{"formula": "Ge + Re system (two neutral atoms in free space)", "case": "lowest state found, referenced to the free atoms", "xc": "scalar-relativistic LDA", "remark": "not checked against measurements", "V(r = 0.35 Å) [eV]": 8270.7, "V(r = 0.4 Å) [eV]": 5613.5, "V(r = 0.45 Å) [eV]": 3944.8, "V(r = 0.5 Å) [eV]": 2834.0, "V(r = 0.6 Å) [eV]": 1486.6, "V(r = 0.7 Å) [eV]": 812.4}